Relaxed structures from a DFT study of W on Si's site at the Frank partial of interstitial type in Si (Fd-3m)

They can include metastable forms and reference structures, such as a clean host or a free molecule. Learned potentials proposed many of the starting structures, and made any amorphous part.

The defect in the dipole's cell (Si623W, charge -1, net moment 1 μB), relaxed in r2SCAN:
624
Lattice="20.0514 -20.3168 -0.0005 20.2121 20.3168 -0.0013 0 0 15.3992" pbc="T T T"
Si 25.36 -12.392 0.017
Si 25.375 -10.049 0.05
Si 18.65 -9.76 0.02
Si 14.124 -9.155 0.009
Si 20.898 -9.012 0.035
Si 14.14 -6.765 0.044
Si 28.002 2.853 0.044
Si 25.574 6.785 0.032
Si 18.801 9.02 0.034
Si 25.586 9.178 0
Si 21.05 9.77 0.014
Si 14.333 12.404 0.02
Si 27.659 -9.52 0.089
Si 27.653 -7.138 0.098
Si 20.925 -6.663 0.069
Si 29.914 -6.55 0.101
Si 23.203 -5.978 0.083
Si 16.374 -5.895 0.064
Si 29.936 -4.152 0.137
Si 23.255 -3.606 0.112
Si 16.39 -3.516 0.111
Si 25.541 -2.91 0.13
Si 11.802 -2.811 0.119
Si 18.669 -2.736 0.115
Si 21.051 2.747 0.109
Si 23.333 3.522 0.095
Si 16.458 3.604 0.128
Si 23.34 5.904 0.053
Si 16.5 5.98 0.09
Si 9.78 6.562 0.124
Si 18.78 6.668 0.069
Si 12.044 7.143 0.109
Si 12.04 9.525 0.09
Si 14.323 10.06 0.053
Si 25.683 -0.504 0.204
Si 18.722 -0.364 0.175
Si 20.999 0.373 0.167
Si 14.17 2.895 0.159
Si 9.76 4.165 0.173
W 28.076 0.322 0.275
Si 14.179 0.473 0.272
Si 11.917 -0.294 0.424
Si 8.298 -1.337 1.478
Si 6.01 -1.135 1.607
Si 31.5 1.415 1.636
Si 33.713 -1.108 1.694
Si 5.952 1.127 1.664
Si 33.758 1.156 1.702
Si 22.08 18.352 1.745
Si 19.743 -19.145 1.771
Si 6.386 -4.765 1.845
Si 8.504 -3.633 1.843
Si 35.823 -1.941 1.763
Si 3.841 1.956 1.753
Si 37.809 1.98 1.763
Si 22.129 16.01 1.841
Si 19.932 19.16 1.769
Si 24.118 -16.061 1.877
Si 17.559 -15.994 1.855
Si 19.755 -15.203 1.868
Si 26.445 -13.251 1.942
Si 13.092 -13.193 1.884
Si 19.756 -12.871 1.905
Si 15.273 -12.223 1.901
Si 21.991 -12.143 1.922
Si 15.28 -9.867 1.932
Si 10.812 -9.568 1.898
Si 17.507 -9.013 1.949
Si 10.858 -7.191 1.893
Si 33.326 -4.722 1.906
Si 35.623 -4.243 1.88
Si 31.197 3.698 1.867
Si 6.363 4.74 1.9
Si 33.316 4.801 1.865
Si 28.846 7.223 1.893
Si 22.2 9.028 1.94
Si 28.889 9.599 1.897
Si 24.427 9.889 1.92
Si 17.704 12.156 1.919
Si 24.432 12.247 1.888
Si 19.939 12.885 1.899
Si 26.615 13.226 1.869
Si 13.25 13.268 1.943
Si 19.935 15.216 1.861
Si 28.743 -10.438 2.018
Si 22.015 -9.808 1.958
Si 24.29 -9.18 1.977
Si 30.998 -7.486 2.017
Si 24.316 -6.816 2.006
Si 17.526 -6.652 1.985
Si 26.597 -6.196 2.028
Si 12.981 -6.029 1.972
Si 19.789 -5.877 1.997
Si 12.971 -3.592 2.034
Si 19.829 -3.513 2.033
Si 22.119 -2.782 2.038
Si 15.233 -2.735 2.043
Si 24.507 2.732 2.01
Si 19.895 3.526 2.03
Si 26.769 3.588 1.978
Si 19.924 5.891 1.995
Si 26.736 6.035 1.955
Si 13.111 6.208 2.037
Si 22.188 6.665 1.974
Si 15.391 6.828 2.012
Si 8.697 7.499 2.034
Si 15.411 9.192 1.979
Si 17.687 9.82 1.956
Si 10.956 10.45 2.015
Si 26.643 -3.791 2.05
Si 28.917 -3.136 2.099
Si 22.173 -0.405 2.082
Si 24.467 0.333 2.083
Si 17.579 0.421 2.108
Si 17.605 2.798 2.054
Si 10.794 3.157 2.132
Si 13.073 3.8 2.074
Si 15.312 -0.34 2.168
Si 28.923 -0.678 2.381
Si 10.875 0.719 2.424
Si 8.823 -0.067 3.341
Si 30.927 0.07 3.446
Si 5.03 -1.924 3.554
Si 7.149 1.596 3.586
Si 34.706 1.949 3.638
Si 20.754 -18.343 3.703
Si 32.597 -1.573 3.659
Si 2.874 -1.157 3.661
Si 36.832 -1.143 3.691
Si 2.841 1.156 3.679
Si 36.846 1.171 3.702
Si 18.92 18.356 3.699
Si 20.831 -16 3.789
Si 23.048 -15.263 3.805
Si 16.473 -15.222 3.788
Si 16.439 -12.901 3.822
Si 23.081 -12.949 3.844
Si 18.65 -12.095 3.835
Si 11.958 -10.228 3.825
Si 9.709 -6.537 3.807
Si 5.181 -4.213 3.761
Si 9.728 -4.147 3.791
Si 32.258 -3.858 3.831
Si 7.446 3.881 3.821
Si 29.969 4.187 3.806
Si 34.519 4.24 3.78
Si 29.988 6.572 3.816
Si 32.126 7.726 3.81
Si 25.585 9.178 3.847
Si 27.742 10.255 3.821
Si 21.051 12.112 3.826
Si 27.785 12.619 3.8
Si 23.263 12.922 3.808
Si 16.615 12.961 3.843
Si 23.225 15.244 3.771
Si 16.644 15.275 3.806
Si 18.86 16.013 3.784
Si 25.361 -12.391 3.867
Si 25.377 -10.047 3.9
Si 18.656 -9.754 3.87
Si 27.662 -9.517 3.94
Si 14.119 -9.162 3.859
Si 20.904 -9.005 3.885
Si 27.661 -7.135 3.949
Si 14.138 -6.77 3.894
Si 20.931 -6.654 3.919
Si 23.21 -5.963 3.932
Si 16.373 -5.896 3.913
Si 27.906 2.834 3.943
Si 23.341 3.519 3.929
Si 23.342 5.903 3.899
Si 16.5 5.98 3.938
Si 18.779 6.669 3.916
Si 25.575 6.783 3.875
Si 18.801 9.02 3.882
Si 12.04 9.527 3.937
Si 21.05 9.77 3.861
Si 14.324 10.059 3.902
Si 14.335 12.403 3.867
Si 29.925 -6.551 3.959
Si 29.944 -4.155 3.991
Si 23.262 -3.586 3.962
Si 16.39 -3.516 3.959
Si 25.55 -2.872 3.979
Si 11.801 -2.811 3.968
Si 18.67 -2.736 3.961
Si 18.729 -0.364 4.019
Si 21.013 0.374 4.001
Si 21.056 2.747 3.954
Si 14.169 2.894 4.006
Si 16.457 3.604 3.975
Si 9.759 4.165 4.022
Si 9.779 6.561 3.973
Si 12.044 7.144 3.958
Si 25.559 -0.447 4.066
Si 14.176 0.472 4.118
Si 27.827 0.322 4.218
Si 11.915 -0.295 4.271
Si 8.293 -1.338 5.329
Si 31.422 1.352 5.399
Si 6.004 -1.135 5.459
Si 5.947 1.127 5.517
Si 33.704 1.155 5.527
Si 19.758 -19.147 5.637
Si 35.869 -1.945 5.637
Si 33.771 -1.106 5.589
Si 3.836 1.955 5.608
Si 37.829 1.981 5.637
Si 22.08 18.351 5.597
Si 19.932 19.159 5.624
Si 24.117 -16.062 5.727
Si 17.564 -15.993 5.709
Si 19.758 -15.202 5.72
Si 13.085 -13.205 5.732
Si 15.268 -12.229 5.75
Si 10.811 -9.57 5.748
Si 10.858 -7.192 5.742
Si 6.384 -4.764 5.696
Si 35.629 -4.244 5.731
Si 8.503 -3.633 5.693
Si 31.196 3.654 5.703
Si 6.362 4.739 5.75
Si 33.312 4.786 5.712
Si 28.84 7.222 5.747
Si 28.887 9.599 5.747
Si 24.43 12.248 5.737
Si 19.94 12.884 5.749
Si 26.613 13.228 5.72
Si 19.936 15.216 5.712
Si 22.13 16.01 5.692
Si 26.444 -13.252 5.791
Si 19.759 -12.87 5.756
Si 21.993 -12.142 5.772
Si 15.277 -9.872 5.781
Si 22.015 -9.807 5.807
Si 24.29 -9.179 5.826
Si 17.505 -9.016 5.798
Si 17.524 -6.654 5.834
Si 12.98 -6.03 5.822
Si 19.786 -5.879 5.846
Si 33.334 -4.73 5.753
Si 19.922 5.892 5.842
Si 26.722 6.05 5.811
Si 22.186 6.666 5.819
Si 22.198 9.029 5.788
Si 15.413 9.19 5.828
Si 17.688 9.819 5.805
Si 24.425 9.89 5.768
Si 17.706 12.155 5.77
Si 13.256 13.261 5.795
Si 28.744 -10.441 5.868
Si 31.004 -7.493 5.869
Si 24.314 -6.814 5.854
Si 26.595 -6.194 5.874
Si 26.635 -3.784 5.898
Si 12.97 -3.593 5.883
Si 19.821 -3.515 5.882
Si 28.913 -3.137 5.945
Si 22.11 -2.785 5.889
Si 15.232 -2.735 5.891
Si 22.142 -0.408 5.939
Si 17.574 0.422 5.948
Si 24.479 2.747 5.873
Si 17.602 2.799 5.9
Si 19.893 3.528 5.874
Si 26.737 3.611 5.857
Si 13.074 3.799 5.922
Si 13.112 6.205 5.885
Si 15.392 6.826 5.861
Si 8.697 7.496 5.883
Si 10.959 10.444 5.866
Si 15.308 -0.34 6.013
Si 24.415 0.348 5.97
Si 10.795 3.156 5.981
Si 28.842 -0.693 6.229
Si 10.878 0.718 6.273
Si 8.827 -0.067 7.188
Si 30.859 0.081 7.252
Si 5.024 -1.923 7.408
Si 7.154 1.596 7.433
Si 32.537 -1.58 7.487
Si 2.866 -1.159 7.519
Si 2.84 1.154 7.539
Si 36.807 1.172 7.547
Si 34.652 1.94 7.478
Si 20.754 -18.345 7.57
Si 20.831 -16.002 7.641
Si 16.468 -15.228 7.639
Si 5.18 -4.212 7.612
Si 9.728 -4.148 7.64
Si 36.849 -1.141 7.565
Si 29.972 4.166 7.647
Si 34.511 4.234 7.632
Si 27.785 12.618 7.649
Si 23.224 15.245 7.623
Si 18.861 16.013 7.636
Si 18.932 18.356 7.564
Si 23.048 -15.263 7.655
Si 16.433 -12.906 7.672
Si 23.08 -12.95 7.694
Si 25.36 -12.393 7.717
Si 18.645 -12.098 7.684
Si 11.957 -10.231 7.674
Si 25.375 -10.05 7.749
Si 18.652 -9.758 7.719
Si 14.118 -9.164 7.708
Si 20.9 -9.009 7.735
Si 14.136 -6.772 7.743
Si 9.709 -6.537 7.656
Si 32.253 -3.871 7.675
Si 7.447 3.881 7.67
Si 29.99 6.558 7.66
Si 25.562 6.795 7.728
Si 32.125 7.721 7.658
Si 18.801 9.02 7.733
Si 25.579 9.186 7.697
Si 21.05 9.769 7.712
Si 27.741 10.255 7.671
Si 21.05 12.112 7.678
Si 14.34 12.399 7.719
Si 23.262 12.923 7.658
Si 16.618 12.959 7.694
Si 16.646 15.273 7.658
Si 27.66 -9.521 7.788
Si 27.656 -7.138 7.795
Si 20.926 -6.658 7.768
Si 29.92 -6.557 7.804
Si 23.205 -5.969 7.782
Si 16.37 -5.899 7.762
Si 29.939 -4.159 7.835
Si 23.247 -3.593 7.813
Si 16.385 -3.518 7.809
Si 25.533 -2.884 7.831
Si 11.802 -2.811 7.818
Si 18.663 -2.738 7.811
Si 20.976 0.377 7.848
Si 21.037 2.75 7.805
Si 27.896 2.831 7.797
Si 23.315 3.531 7.788
Si 16.458 3.603 7.826
Si 23.33 5.913 7.751
Si 16.5 5.98 7.789
Si 9.78 6.559 7.823
Si 18.78 6.668 7.767
Si 12.046 7.138 7.806
Si 12.043 9.517 7.784
Si 14.326 10.055 7.752
Si 25.522 -0.46 7.934
Si 18.706 -0.365 7.865
Si 14.171 2.894 7.857
Si 9.76 4.163 7.872
Si 14.179 0.473 7.968
Si 11.918 -0.294 8.121
Si 27.787 0.307 8.071
Si 8.299 -1.337 9.176
Si 6.011 -1.134 9.307
Si 31.358 1.337 9.266
Si 33.712 -1.114 9.432
Si 5.958 1.127 9.366
Si 33.65 1.147 9.375
Si 19.727 -19.147 9.49
Si 6.385 -4.763 9.545
Si 8.505 -3.632 9.542
Si 35.826 -1.94 9.482
Si 3.849 1.956 9.456
Si 37.786 1.975 9.492
Si 22.128 16.009 9.545
Si 22.074 18.352 9.459
Si 19.923 19.158 9.493
Si 24.119 -16.061 9.577
Si 17.558 -15.998 9.56
Si 19.753 -15.206 9.569
Si 26.444 -13.253 9.641
Si 13.08 -13.209 9.582
Si 19.754 -12.874 9.606
Si 15.263 -12.233 9.599
Si 21.988 -12.146 9.621
Si 15.274 -9.875 9.631
Si 10.81 -9.573 9.597
Si 17.502 -9.019 9.647
Si 10.857 -7.194 9.591
Si 33.334 -4.733 9.601
Si 35.627 -4.245 9.579
Si 31.185 3.647 9.556
Si 6.364 4.739 9.599
Si 33.305 4.781 9.563
Si 28.843 7.212 9.594
Si 22.197 9.03 9.641
Si 28.888 9.592 9.593
Si 24.422 9.895 9.619
Si 17.705 12.156 9.624
Si 24.43 12.251 9.586
Si 19.939 12.885 9.601
Si 26.613 13.229 9.568
Si 13.255 13.257 9.642
Si 19.934 15.217 9.566
Si 28.743 -10.445 9.715
Si 22.011 -9.811 9.657
Si 24.286 -9.185 9.675
Si 31.007 -7.511 9.706
Si 24.307 -6.822 9.704
Si 17.52 -6.658 9.684
Si 26.588 -6.208 9.723
Si 12.979 -6.031 9.671
Si 19.781 -5.883 9.696
Si 26.619 -3.801 9.746
Si 12.97 -3.594 9.733
Si 19.813 -3.52 9.732
Si 22.098 -2.789 9.74
Si 15.231 -2.736 9.742
Si 24.46 2.751 9.722
Si 19.891 3.528 9.733
Si 26.718 3.621 9.702
Si 19.921 5.892 9.695
Si 26.716 6.056 9.655
Si 13.112 6.206 9.736
Si 22.183 6.667 9.677
Si 15.393 6.827 9.712
Si 8.697 7.494 9.732
Si 15.412 9.191 9.68
Si 17.688 9.82 9.657
Si 10.96 10.432 9.709
Si 28.897 -3.161 9.786
Si 22.094 -0.412 9.779
Si 17.575 0.421 9.807
Si 24.343 0.354 9.805
Si 17.601 2.798 9.754
Si 10.795 3.156 9.831
Si 13.075 3.799 9.773
Si 15.308 -0.34 9.866
Si 28.812 -0.715 10.059
Si 10.88 0.718 10.123
Si 8.83 -0.069 11.039
Si 30.798 0.068 11.147
Si 5.036 -1.925 11.255
Si 32.497 -1.579 11.35
Si 7.158 1.596 11.285
Si 34.58 1.924 11.348
Si 20.76 -18.343 11.405
Si 2.882 -1.158 11.365
Si 36.789 -1.144 11.427
Si 2.846 1.155 11.379
Si 36.752 1.17 11.404
Si 18.888 18.359 11.42
Si 20.831 -16.001 11.49
Si 23.048 -15.264 11.505
Si 16.46 -15.234 11.487
Si 23.079 -12.951 11.543
Si 16.428 -12.911 11.521
Si 18.641 -12.103 11.534
Si 11.957 -10.231 11.524
Si 9.709 -6.537 11.505
Si 5.182 -4.214 11.462
Si 9.729 -4.147 11.49
Si 32.252 -3.878 11.52
Si 7.448 3.882 11.521
Si 29.968 4.158 11.502
Si 34.502 4.224 11.482
Si 29.991 6.554 11.512
Si 32.123 7.721 11.507
Si 25.58 9.189 11.545
Si 27.742 10.256 11.516
Si 21.052 12.111 11.528
Si 27.785 12.619 11.496
Si 23.264 12.922 11.51
Si 16.612 12.963 11.546
Si 23.226 15.243 11.473
Si 16.638 15.278 11.512
Si 18.854 16.014 11.487
Si 25.358 -12.396 11.566
Si 25.373 -10.054 11.598
Si 18.648 -9.762 11.569
Si 27.657 -9.53 11.636
Si 14.117 -9.164 11.558
Si 20.896 -9.013 11.584
Si 27.653 -7.152 11.642
Si 14.136 -6.772 11.593
Si 20.92 -6.663 11.618
Si 29.922 -6.596 11.638
Si 23.198 -5.977 11.631
Si 16.371 -5.899 11.613
Si 29.947 -4.217 11.644
Si 27.868 2.845 11.634
Si 23.335 5.908 11.606
Si 16.5 5.98 11.64
Si 18.779 6.668 11.619
Si 25.564 6.8 11.578
Si 18.801 9.02 11.584
Si 12.041 9.523 11.638
Si 21.05 9.77 11.564
Si 14.324 10.06 11.604
Si 14.333 12.405 11.574
Si 23.237 -3.602 11.663
Si 16.386 -3.518 11.66
Si 25.52 -2.897 11.675
Si 11.802 -2.811 11.668
Si 18.664 -2.738 11.664
Si 25.424 -0.477 11.745
Si 18.714 -0.365 11.725
Si 20.99 0.375 11.718
Si 21.046 2.748 11.661
Si 14.17 2.894 11.708
Si 23.328 3.524 11.657
Si 16.457 3.603 11.678
Si 9.761 4.165 11.722
Si 9.78 6.561 11.673
Si 12.045 7.141 11.658
Si 27.634 0.326 11.787
Si 14.179 0.473 11.821
Si 11.918 -0.294 11.972
Si 8.302 -1.338 13.028
Si 6.014 -1.135 13.157
Si 5.956 1.126 13.215
Si 31.249 1.281 13.233
Si 19.741 -19.147 13.321
Si 33.617 -1.111 13.334
Si 33.564 1.147 13.256
Si 3.846 1.956 13.303
Si 37.806 1.978 13.313
Si 22.082 18.35 13.295
Si 19.934 19.159 13.322
Si 24.119 -16.061 13.426
Si 17.558 -15.996 13.406
Si 19.753 -15.204 13.418
Si 13.077 -13.214 13.431
Si 15.261 -12.235 13.448
Si 10.812 -9.567 13.446
Si 10.858 -7.19 13.44
Si 6.387 -4.766 13.395
Si 35.613 -4.238 13.433
Si 8.506 -3.633 13.393
Si 35.754 -1.927 13.354
Si 31.172 3.625 13.415
Si 6.364 4.739 13.449
Si 33.293 4.773 13.407
Si 28.848 7.225 13.442
Si 28.89 9.6 13.44
Si 24.432 12.247 13.438
Si 19.939 12.885 13.45
Si 26.615 13.225 13.419
Si 19.934 15.216 13.413
Si 22.128 16.009 13.392
Si 26.444 -13.252 13.491
Si 19.754 -12.873 13.455
Si 21.989 -12.145 13.471
Si 15.273 -9.876 13.48
Si 22.012 -9.81 13.506
Si 24.288 -9.185 13.525
Si 17.502 -9.02 13.497
Si 17.521 -6.657 13.534
Si 12.98 -6.028 13.521
Si 19.783 -5.883 13.548
Si 33.32 -4.72 13.463
Si 19.923 5.891 13.546
Si 26.725 6.061 13.499
Si 22.186 6.667 13.528
Si 22.199 9.029 13.491
Si 15.411 9.192 13.53
Si 17.687 9.82 13.507
Si 24.427 9.89 13.472
Si 17.705 12.156 13.471
Si 13.246 13.268 13.497
Si 28.742 -10.442 13.568
Si 30.998 -7.497 13.569
Si 24.308 -6.821 13.553
Si 26.592 -6.212 13.567
Si 26.627 -3.804 13.591
Si 12.971 -3.592 13.583
Si 19.819 -3.518 13.584
Si 28.938 -3.214 13.571
Si 22.106 -2.789 13.596
Si 15.232 -2.735 13.593
Si 22.139 -0.41 13.647
Si 24.492 2.729 13.582
Si 17.603 2.798 13.605
Si 19.892 3.527 13.584
Si 26.742 3.631 13.568
Si 13.074 3.8 13.624
Si 13.112 6.207 13.587
Si 15.392 6.827 13.562
Si 8.697 7.496 13.583
Si 10.957 10.441 13.566
Si 28.525 -0.823 13.688
Si 15.309 -0.339 13.718
Si 24.413 0.323 13.713
Si 17.576 0.422 13.66
Si 10.795 3.157 13.682
Si 10.879 0.719 13.974
Si 8.829 -0.067 14.89
Si 5.032 -1.925 15.103
Si 7.155 1.597 15.134
Si 20.756 -18.343 15.249
Si 32.352 -1.518 15.249
Si 2.876 -1.158 15.21
Si 36.829 -1.141 15.243
Si 30.581 0.171 15.22
Si 2.842 1.155 15.226
Si 36.799 1.174 15.226
Si 34.642 1.94 15.153
Si 18.917 18.356 15.247
Si 20.831 -16 15.338
Si 16.461 -15.229 15.335
Si 5.182 -4.214 15.31
Si 9.73 -4.148 15.341
Si 29.991 4.25 15.35
Si 34.503 4.232 15.325
Si 27.787 12.616 15.348
Si 23.226 15.243 15.322
Si 18.855 16.013 15.333
Si 23.048 -15.263 15.354
Si 16.431 -12.907 15.369
Si 23.08 -12.949 15.393
Si 18.643 -12.1 15.383
Si 11.966 -10.214 15.374
Si 9.71 -6.538 15.356
Si 32.246 -3.839 15.387
Si 7.447 3.882 15.371
Si 30.016 6.606 15.361
Si 32.141 7.748 15.359
Si 27.745 10.252 15.369
Si 21.052 12.111 15.377
Si 23.264 12.922 15.359
Si 16.613 12.962 15.392
Si 16.638 15.277 15.356
